DFT results

amorphous InGaZnO4 with a low mass density of 5.53 g cm⁻³, O atom (neighbours Ga at 1.87 Å (which has 4 O), Zn at 1.96 Å (4 O), Zn at 2.02 Å (4 O), Zn at 2.07 Å (4 O)), defect-free quenched configuration #7, spectral broadening 1 eV, measured ZnO peak used as the energy calibration standard | r2SCAN with a full core hole (remark: such values missed their lab check; a learned potential made the glass) | rising-edge energy at 0.25 Mb in the O K-edge absorption spectrum: 532.71 eV | absorption-weighted mean photon energy ⟨E⟩ at the O K edge from 528 to 548 eV: 538.74 eV | energy position E_max of the only O K-edge XAS maximum: 534.8 eV
amorphous indium gallium zinc oxide with an atomic ratio of In:Ga:Zn = 2:3:1, O atom (neighbours Ga at 1.88 Å (which has 4 O), In at 2.05 Å (5 O), In at 2.36 Å (7 O), In at 2.44 Å (6 O); 2.31 Å from the defect) at an O vacancy (charge +2; the missing O was bonded to 3 In and 1 Ga; nearest metals In at 2.4 Å, In at 2.4 Å, In at 2.5 Å, Ga at 2.6 Å and Ga at 2.6 Å), spectrum broadened by 1 eV, photon energies calibrated using the experimental ZnO peak | r2SCAN with half a core hole (remark: such values missed their lab check; a learned potential made the glass; includes a lasting rearrangement of the glass) | rising-edge energy at 0.25 Mb in the O K-edge absorption spectrum: 531.76 eV | absorption-weighted mean photon energy ⟨E⟩ at the O K edge from 528 to 548 eV: 538.58 eV | photon energy of the 1st of 4 absorption maxima at the oxygen K edge: 533.6 eV | O K-edge NEXAFS peak energy (2nd peak out of 4): 536.4 eV | O K-edge absorption peak energy (3rd of 4 peaks): 539.1 eV | position of the 4th of 4 absorption peaks at the O K edge: 543.3 eV
amorphous In-Ga-Zn oxide (In:Ga:Zn = 5:1:3), O atom (neighbours Zn at 1.97 Å (which has 4 O), In at 2.18 Å (5 O), In at 2.20 Å (6 O), In at 2.25 Å (6 O)), defect-free, quenched sample 5, 1 eV broadening, energy scale calibrated to ZnO's measured peak | r2SCAN with a full core hole (remark: such values missed their lab check; a learned potential made the glass) | rising-edge energy at 0.25 Mb in the O K-edge absorption spectrum: 531.81 eV | absorption-weighted mean photon energy ⟨E⟩ at the O K edge from 528 to 548 eV: 538.18 eV | photon energy of the 1st of 3 absorption maxima at the oxygen K edge: 534.2 eV | O K-edge NEXAFS peak energy (2nd peak out of 3): 536.3 eV | O K-edge absorption peak energy (3rd of 3 peaks): 538.2 eV
amorphous In-Ga oxide (In:Ga = 1:2), O atom (neighbours Ga at 1.83 Å (which has 4 O), Ga at 1.86 Å (4 O), Ga at 1.94 Å (3 O); 3.0 Å from the defect) at an O vacancy (charge 0; the missing O was bonded to 1 In and 2 Ga; nearest metals Ga at 1.6 Å, Ga at 1.7 Å, In at 2.2 Å, In at 3.3 Å and Ga at 3.5 Å), 1 eV broadening, energy scale calibrated to ZnO's measured peak | r2SCAN with half a core hole (remark: such values missed their lab check; a learned potential made the glass) | rising-edge energy at 0.25 Mb in the O K-edge absorption spectrum: 532.71 eV | absorption-weighted mean photon energy ⟨E⟩ at the O K edge from 528 to 548 eV: 539.49 eV | photon energy of the 1st of 3 absorption maxima at the oxygen K edge: 537.1 eV | O K-edge NEXAFS peak energy (2nd peak out of 3): 539.5 eV | O K-edge absorption peak energy (3rd of 3 peaks): 543.5 eV
amorphous Ga-Zn oxide (Ga:Zn = 1:2), O atom (neighbours Ga at 1.81 Å (which has 4 O), Zn at 1.92 Å (4 O), Zn at 1.94 Å (4 O)), defect-free, quenched sample 1, 1 eV broadening, energy scale calibrated to ZnO's measured peak | r2SCAN with a full core hole (remark: such values missed their lab check; a learned potential made the glass) | rising-edge energy at 0.25 Mb in the O K-edge absorption spectrum: 532.30 eV | absorption-weighted mean photon energy ⟨E⟩ at the O K edge from 528 to 548 eV: 538.94 eV | photon energy of the 1st of 3 absorption maxima at the oxygen K edge: 534.1 eV | O K-edge NEXAFS peak energy (2nd peak out of 3): 537.2 eV | O K-edge absorption peak energy (3rd of 3 peaks): 542.4 eV
amorphous In-Ga-Zn oxide (In:Ga:Zn = 4:2:3), O atom (neighbours Zn at 1.95 Å (which has 4 O), Ga at 1.97 Å (5 O), In at 2.07 Å (5 O)), defect-free, quenched sample 6, 1 eV broadening, energy scale calibrated to ZnO's measured peak | r2SCAN with half a core hole (remark: such values missed their lab check; a learned potential made the glass) | rising-edge energy at 0.25 Mb in the O K-edge absorption spectrum: 531.35 eV | absorption-weighted mean photon energy ⟨E⟩ at the O K edge from 528 to 548 eV: 538.70 eV | photon energy of the 1st of 3 absorption maxima at the oxygen K edge: 535.7 eV | O K-edge NEXAFS peak energy (2nd peak out of 3): 540.3 eV | O K-edge absorption peak energy (3rd of 3 peaks): 546.3 eV
amorphous indium gallium zinc oxide with an atomic ratio of In:Ga:Zn = 1:4:1, O atom (neighbours Ga at 1.88 Å (which has 3 O), Zn at 1.92 Å (4 O), In at 2.09 Å (5 O); 2.92 Å from the defect) at an O vacancy (charge 0; the missing O was bonded to 3 Ga and 1 Zn; nearest metals Ga at 1.4 Å, Ga at 1.8 Å, Ga at 2.4 Å, Zn at 2.5 Å and Ga at 3.7 Å), spectrum broadened by 1 eV, photon energies calibrated using the experimental ZnO peak | r2SCAN with a full core hole (remark: such values missed their lab check; a learned potential made the glass) | rising-edge energy at 0.25 Mb in the O K-edge absorption spectrum: 531.82 eV | absorption-weighted mean photon energy ⟨E⟩ at the O K edge from 528 to 548 eV: 538.75 eV | photon energy of the 1st of 4 absorption maxima at the oxygen K edge: 533.7 eV | O K-edge NEXAFS peak energy (2nd peak out of 4): 536.6 eV | O K-edge absorption peak energy (3rd of 4 peaks): 542.0 eV | position of the 4th of 4 absorption peaks at the O K edge: 547.0 eV
amorphous indium gallium zinc oxide with an atomic ratio of In:Ga:Zn = 3:1:1, O atom (neighbours Zn at 1.94 Å (which has 4 O), Zn at 1.95 Å (5 O), In at 2.08 Å (6 O), In at 2.45 Å (6 O)), defect-free quenched configuration #6, spectral broadening 1 eV, measured ZnO peak used as the energy calibration standard | r2SCAN with a full core hole (remark: such values missed their lab check; a learned potential made the glass) | rising-edge energy at 0.25 Mb in the O K-edge absorption spectrum: 531.46 eV | absorption-weighted mean photon energy ⟨E⟩ at the O K edge from 528 to 548 eV: 538.44 eV | photon energy of the 1st of 5 absorption maxima at the oxygen K edge: 533.4 eV | O K-edge NEXAFS peak energy (2nd peak out of 5): 535.7 eV | O K-edge absorption peak energy (3rd of 5 peaks): 537.7 eV | position of the 4th of 5 absorption peaks at the O K edge: 539.7 eV
amorphous indium-zinc oxide (5:1 In:Zn), O atom (of a hydroxyl; neighbours In at 2.27 Å (which has 5 O), In at 2.39 Å (6 O), In at 2.43 Å (6 O); H at 0.976 Å; 0.98 Å from the defect) at interstitial H (charge +1; as a hydroxyl; nearest metals In at 2.4 Å, In at 2.5 Å, In at 2.6 Å, In at 2.8 Å and In at 3.3 Å), spectrum broadened by 1 eV, photon energies calibrated using the experimental ZnO peak | r2SCAN with a full core hole (remark: such values missed their lab check; a learned potential made the glass) | rising-edge energy at 0.25 Mb in the O K-edge absorption spectrum: 532.93 eV | absorption-weighted mean photon energy ⟨E⟩ at the O K edge from 528 to 548 eV: 538.75 eV | photon energy of the 1st of 2 absorption maxima at the oxygen K edge: 535.7 eV | O K-edge NEXAFS peak energy (2nd peak out of 2): 538.6 eV
amorphous In-Zn oxide (In:Zn = 1:5), O atom (neighbours Zn at 1.89 Å (which has 3 O), Zn at 1.95 Å (4 O), Zn at 2.10 Å (5 O), In at 2.19 Å (5 O)), defect-free, quenched sample 6, 1 eV broadening, energy scale calibrated to ZnO's measured peak | r2SCAN with a full core hole (remark: such values missed their lab check; a learned potential made the glass) | rising-edge energy at 0.25 Mb in the O K-edge absorption spectrum: 531.85 eV | absorption-weighted mean photon energy ⟨E⟩ at the O K edge from 528 to 548 eV: 538.62 eV | photon energy of the 1st of 4 absorption maxima at the oxygen K edge: 533.5 eV | O K-edge NEXAFS peak energy (2nd peak out of 4): 535.0 eV | O K-edge absorption peak energy (3rd of 4 peaks): 537.5 eV | position of the 4th of 4 absorption peaks at the O K edge: 540.9 eV
amorphous gallium-zinc oxide (1:5 Ga:Zn), O atom (neighbours Zn at 1.91 Å (which has 4 O), Zn at 1.95 Å (4 O), Zn at 2.00 Å (4 O), Ga at 2.08 Å (5 O)), defect-free quenched configuration #1, spectral broadening 1 eV, measured ZnO peak used as the energy calibration standard | r2SCAN with half a core hole (remark: such values missed their lab check; a learned potential made the glass) | rising-edge energy at 0.25 Mb in the O K-edge absorption spectrum: 532.14 eV | absorption-weighted mean photon energy ⟨E⟩ at the O K edge from 528 to 548 eV: 538.99 eV | photon energy of the 1st of 2 absorption maxima at the oxygen K edge: 535.1 eV | O K-edge NEXAFS peak energy (2nd peak out of 2): 537.6 eV
amorphous Ga2O3, O atom (neighbours Ga at 1.80 Å (which has 4 O), Ga at 1.87 Å (4 O), Ga at 2.13 Å (6 O)), defect-free, quenched sample 8, 1 eV broadening, energy scale calibrated to ZnO's measured peak | r2SCAN with a full core hole (remark: such values missed their lab check; a learned potential made the glass) | rising-edge energy at 0.25 Mb in the O K-edge absorption spectrum: 531.83 eV | absorption-weighted mean photon energy ⟨E⟩ at the O K edge from 528 to 548 eV: 538.74 eV | photon energy of the 1st of 2 absorption maxima at the oxygen K edge: 534.7 eV | O K-edge NEXAFS peak energy (2nd peak out of 2): 538.1 eV
amorphous indium gallium zinc oxide with an atomic ratio of In:Ga:Zn = 1:3:6, O atom (neighbours Ga at 1.90 Å (which has 4 O), Zn at 1.97 Å (4 O), Zn at 2.02 Å (4 O), Zn at 2.09 Å (4 O); 1.88 Å from the defect) at an O vacancy (charge +2; the missing O was bonded to 1 Ga and 2 Zn; nearest metals Zn at 1.8 Å, Ga at 2.4 Å, Zn at 2.5 Å, Zn at 2.7 Å and Ga at 2.8 Å), spectrum broadened by 1 eV, photon energies calibrated using the experimental ZnO peak | LAK with a full core hole on r2SCAN geometries (remark: such values missed their lab check; a learned potential made the glass; includes a lasting rearrangement of the glass) | rising-edge energy at 0.25 Mb in the O K-edge absorption spectrum: 532.48 eV | absorption-weighted mean photon energy ⟨E⟩ at the O K edge from 528 to 548 eV: 538.39 eV | photon energy of the 1st of 3 absorption maxima at the oxygen K edge: 533.7 eV | O K-edge NEXAFS peak energy (2nd peak out of 3): 539.6 eV | O K-edge absorption peak energy (3rd of 3 peaks): 545.7 eV
amorphous indium gallium zinc oxide with an atomic ratio of In:Ga:Zn = 1:3:2, O atom (neighbours Ga at 1.84 Å (which has 4 O), Zn at 1.90 Å (3 O), Zn at 2.13 Å (4 O), In at 2.37 Å (6 O); 3.01 Å from the defect) at an O vacancy (charge +2; the missing O was bonded to 1 In, 1 Ga and 1 Zn; nearest metals Zn at 2.4 Å, In at 2.9 Å, Ga at 3.2 Å, Ga at 3.3 Å and Ga at 3.4 Å), spectrum broadened by 1 eV, photon energies calibrated using the experimental ZnO peak | LAK with a full core hole on r2SCAN geometries (remark: such values missed their lab check; a learned potential made the glass) | rising-edge energy at 0.25 Mb in the O K-edge absorption spectrum: 532.29 eV | absorption-weighted mean photon energy ⟨E⟩ at the O K edge from 528 to 548 eV: 538.35 eV | photon energy of the 1st of 2 absorption maxima at the oxygen K edge: 534.9 eV | O K-edge NEXAFS peak energy (2nd peak out of 2): 545.0 eV
amorphous gallium-zinc oxide (5:1 Ga:Zn), O atom (neighbours Ga at 1.84 Å (which has 4 O), Ga at 1.87 Å (4 O), Ga at 1.88 Å (5 O); 1.93 Å from the defect) at an O vacancy (charge +2; the missing O was bonded to 3 Ga; nearest metals Ga at 2.0 Å, Ga at 2.1 Å, Ga at 2.7 Å, Ga at 2.9 Å and Ga at 3.3 Å), spectrum broadened by 1 eV, photon energies calibrated using the experimental ZnO peak | r2SCAN with a full core hole (remark: such values missed their lab check; a learned potential made the glass; includes a lasting rearrangement of the glass) | rising-edge energy at 0.25 Mb in the O K-edge absorption spectrum: 533.25 eV | absorption-weighted mean photon energy ⟨E⟩ at the O K edge from 528 to 548 eV: 538.89 eV | photon energy of the 1st of 3 absorption maxima at the oxygen K edge: 535.1 eV | O K-edge NEXAFS peak energy (2nd peak out of 3): 537.8 eV | O K-edge absorption peak energy (3rd of 3 peaks): 544.2 eV
amorphous gallium-zinc oxide (2:1 Ga:Zn), O atom (neighbours Ga at 1.84 Å (which has 4 O), Ga at 1.86 Å (4 O), Zn at 1.96 Å (4 O)), defect-free quenched configuration #5, spectral broadening 1 eV, measured ZnO peak used as the energy calibration standard | r2SCAN with half a core hole (remark: such values missed their lab check; a learned potential made the glass) | rising-edge energy at 0.25 Mb in the O K-edge absorption spectrum: 532.94 eV | absorption-weighted mean photon energy ⟨E⟩ at the O K edge from 528 to 548 eV: 539.23 eV | photon energy of the 1st of 2 absorption maxima at the oxygen K edge: 537.8 eV | O K-edge NEXAFS peak energy (2nd peak out of 2): 547.3 eV
amorphous indium-zinc oxide (2:1 In:Zn), mean spectrum of 8 random O atoms, defect-free quenched configuration #8, spectral broadening 1 eV, measured ZnO peak used as the energy calibration standard | LAK with a full core hole on r2SCAN geometries (remark: such values missed their lab check; a learned potential made the glass) | rising-edge energy at 0.25 Mb in the O K-edge absorption spectrum: 531.54 eV | absorption-weighted mean photon energy ⟨E⟩ at the O K edge from 528 to 548 eV: 538.31 eV | photon energy of the 1st of 2 absorption maxima at the oxygen K edge: 533.5 eV | O K-edge NEXAFS peak energy (2nd peak out of 2): 536.7 eV
amorphous indium gallium zinc oxide with an atomic ratio of In:Ga:Zn = 4:1:1, O atom (neighbours In at 2.09 Å (which has 5 O), In at 2.10 Å (5 O), In at 2.13 Å (5 O), In at 2.26 Å (5 O); 2.72 Å from the defect) at an O vacancy (charge 0; the missing O was bonded to 3 In and 2 Zn; nearest metals In at 1.5 Å, In at 2.3 Å, In at 2.4 Å, Zn at 2.4 Å and Zn at 2.5 Å), spectrum broadened by 1 eV, photon energies calibrated using the experimental ZnO peak | LAK with a full core hole on r2SCAN geometries (remark: such values missed their lab check; a learned potential made the glass) | rising-edge energy at 0.25 Mb in the O K-edge absorption spectrum: 531.84 eV | absorption-weighted mean photon energy ⟨E⟩ at the O K edge from 528 to 548 eV: 538.43 eV | photon energy of the 1st of 3 absorption maxima at the oxygen K edge: 533.2 eV | O K-edge NEXAFS peak energy (2nd peak out of 3): 539.4 eV | O K-edge absorption peak energy (3rd of 3 peaks): 546.5 eV
amorphous In-Ga oxide (In:Ga = 1:5), O atom (of a hydroxyl; neighbours Ga at 1.90 Å (which has 4 O), Ga at 2.06 Å (5 O); H at 0.977 Å; 0.98 Å from the defect) at interstitial H (charge +1; as a hydroxyl; nearest metals Ga at 2.4 Å, Ga at 2.6 Å, Ga at 2.9 Å, Ga at 2.9 Å and In at 3.1 Å), 1 eV broadening, energy scale calibrated to ZnO's measured peak | r2SCAN with half a core hole (remark: such values missed their lab check; a learned potential made the glass; includes a lasting rearrangement of the glass) | rising-edge energy at 0.25 Mb in the O K-edge absorption spectrum: 534.44 eV | absorption-weighted mean photon energy ⟨E⟩ at the O K edge from 528 to 548 eV: 540.19 eV | photon energy of the 1st of 3 absorption maxima at the oxygen K edge: 538.6 eV | O K-edge NEXAFS peak energy (2nd peak out of 3): 541.0 eV | O K-edge absorption peak energy (3rd of 3 peaks): 545.0 eV
amorphous indium gallium zinc oxide with an atomic ratio of In:Ga:Zn = 1:1:2, O atom (neighbours Ga at 1.83 Å (which has 4 O), Ga at 1.85 Å (4 O), Zn at 2.14 Å (4 O); 3.19 Å from the defect) at an O vacancy (charge 0; the missing O was bonded to 1 In and 2 Zn; nearest metals Zn at 1.9 Å, Zn at 2.0 Å, Ga at 2.7 Å, In at 2.7 Å and Zn at 3.5 Å), spectrum broadened by 1 eV, photon energies calibrated using the experimental ZnO peak | r2SCAN with half a core hole (remark: such values missed their lab check; a learned potential made the glass) | rising-edge energy at 0.25 Mb in the O K-edge absorption spectrum: 532.36 eV | absorption-weighted mean photon energy ⟨E⟩ at the O K edge from 528 to 548 eV: 538.90 eV | photon energy of the 1st of 4 absorption maxima at the oxygen K edge: 534.8 eV | O K-edge NEXAFS peak energy (2nd peak out of 4): 536.3 eV | O K-edge absorption peak energy (3rd of 4 peaks): 539.3 eV | position of the 4th of 4 absorption peaks at the O K edge: 542.8 eV
amorphous In-Ga-Zn oxide (In:Ga:Zn = 3:2:1), O atom (neighbours Ga at 2.02 Å (which has 5 O), In at 2.09 Å (5 O), In at 2.12 Å (4 O), In at 2.35 Å (6 O)), defect-free, quenched sample 5, 1 eV broadening, energy scale calibrated to ZnO's measured peak | r2SCAN with half a core hole (remark: such values missed their lab check; a learned potential made the glass) | rising-edge energy at 0.25 Mb in the O K-edge absorption spectrum: 531.74 eV | absorption-weighted mean photon energy ⟨E⟩ at the O K edge from 528 to 548 eV: 538.58 eV | photon energy of the 1st of 4 absorption maxima at the oxygen K edge: 533.1 eV | O K-edge NEXAFS peak energy (2nd peak out of 4): 535.9 eV | O K-edge absorption peak energy (3rd of 4 peaks): 537.4 eV | position of the 4th of 4 absorption peaks at the O K edge: 539.8 eV
amorphous In-Zn oxide (In:Zn = 1:3), O atom (neighbours Zn at 2.04 Å (which has 4 O), Zn at 2.12 Å (5 O), In at 2.14 Å (6 O), In at 2.17 Å (5 O)), defect-free, quenched sample 5, 1 eV broadening, energy scale calibrated to ZnO's measured peak | r2SCAN with half a core hole (remark: such values missed their lab check; a learned potential made the glass) | rising-edge energy at 0.25 Mb in the O K-edge absorption spectrum: 531.38 eV | absorption-weighted mean photon energy ⟨E⟩ at the O K edge from 528 to 548 eV: 538.25 eV | photon energy of the 1st of 3 absorption maxima at the oxygen K edge: 533.7 eV | O K-edge NEXAFS peak energy (2nd peak out of 3): 538.3 eV | O K-edge absorption peak energy (3rd of 3 peaks): 539.8 eV
amorphous indium-zinc oxide (1:1 In:Zn), O atom (neighbours Zn at 1.91 Å (which has 4 O), Zn at 2.00 Å (4 O), Zn at 2.01 Å (4 O), In at 2.13 Å (4 O); 2.89 Å from the defect) at an O vacancy (charge 0; the missing O was bonded to 1 In and 2 Zn; nearest metals Zn at 1.4 Å, Zn at 1.7 Å, In at 1.9 Å, Zn at 3.4 Å and Zn at 3.5 Å), spectrum broadened by 1 eV, photon energies calibrated using the experimental ZnO peak | r2SCAN with a full core hole (remark: such values missed their lab check; a learned potential made the glass) | rising-edge energy at 0.25 Mb in the O K-edge absorption spectrum: 532.33 eV | absorption-weighted mean photon energy ⟨E⟩ at the O K edge from 528 to 548 eV: 538.66 eV | photon energy of the 1st of 2 absorption maxima at the oxygen K edge: 534.8 eV | O K-edge NEXAFS peak energy (2nd peak out of 2): 537.5 eV
amorphous indium-zinc oxide (1:2 In:Zn), O atom (of a hydroxyl; neighbours Zn at 1.88 Å (which has 4 O), In at 2.13 Å (5 O); H at 1.016 Å; 1.02 Å from the defect) at interstitial H (charge +1; as a hydroxyl; nearest metals Zn at 2.3 Å, In at 2.7 Å, Zn at 2.8 Å, In at 2.9 Å and Zn at 3.0 Å), spectrum broadened by 1 eV, photon energies calibrated using the experimental ZnO peak | r2SCAN with half a core hole (remark: such values missed their lab check; a learned potential made the glass; includes a lasting rearrangement of the glass) | rising-edge energy at 0.25 Mb in the O K-edge absorption spectrum: 532.62 eV | absorption-weighted mean photon energy ⟨E⟩ at the O K edge from 528 to 548 eV: 540.20 eV | photon energy of the 1st of 3 absorption maxima at the oxygen K edge: 534.8 eV | O K-edge NEXAFS peak energy (2nd peak out of 3): 541.0 eV | O K-edge absorption peak energy (3rd of 3 peaks): 545.3 eV